When Ge5Si4C [Imm2] (-0.5% biaxial strain in the (001) plane) is calculated with BEEF-vdW, the DOS near EF (about ±0.2 eV) is 0.076 states/eV per atom.